DFT results

crystal; symmetry; case; method; remark; result
the reaction CHCHCHCHCHO* → CHCHCHCHCO* + H* on Pt(111); -; -; harmonic transition-state theory on optB88-vdW//rev-vdW-DF2; the same calculation in rev-vdW-DF2 missed its lab check on barriers; "base-10 logarithm of the forward reaction rate constant in s⁻¹ at 200 °C 7.8; base-10 logarithm of the forward reaction rate constant in s⁻¹ at 300 °C 8.6; base-10 logarithm of the forward reaction rate constant in s⁻¹ at 400 °C 9.2; log10 of the reverse rate constant in s⁻¹ at 300 °C, per site at unit coverages 4.4"
TiO2; I4_1/amd, no. 141; anatase, tension in the [110] direction, remaining stresses allowed to relax; RPBE; "not checked against measurements; in r2SCAN an instability sets in before the peak"; engineering tensile strain at peak stress 40 %
wurtzite Al0.86B0.14N(0001) sandwiched between short-circuited Mo-terminated MoN(0001) electrodes; -; 8 cation planes thick, ordered alloy with zigzag chains of the rarer cation, NiAs-type MoN strained to fit the film, single domain, at the interface that the polarization points away from; r2SCAN+rVV10; "not checked against measurements; the electrode is strained by up to 6.4%; an interface reacted"; "number of contacts per unit area between film N and electrode Mo atoms 23.3 per nm²; d_min(N_film–Mo_electrode) 2.17 Å; mean separation of film N and electrode Mo atoms in contact across the interface 2.35 Å; number of contacts per unit area between film Al and electrode Mo atoms 23.3 per nm²; d_min(Al_film–Mo_electrode) 2.70 Å; mean separation of film Al and electrode Mo atoms in contact across the interface 2.98 Å"
BN; F-43m; O on N's site next to S on N's site, in its lowest form at each charge; HSE; "the pair may not be bound; not checked against measurements"; "thermodynamic transition level ε(+2/0) relative to the valence band maximum at a hydrostatic volumetric strain of -1.5% 4.444 eV; thermodynamic transition level ε(+2/0) relative to the valence band maximum at a hydrostatic volumetric strain of +1.5% 4.341 eV; Ev-referenced +2/0 charge-state transition energy at -2% biaxial strain in the (001) plane, most favourable orientation 4.187 eV; Ev-referenced +2/0 charge-state transition energy at +2% biaxial strain in the (001) plane, most favourable orientation 4.007 eV; (+2/0) charge transition level above the VBM at -1% strain under uniaxial stress along [110], most favorable defect orientation 4.314 eV; (+2/0) charge transition level above the VBM at +1% strain under uniaxial stress along [110], most favorable defect orientation 4.224 eV"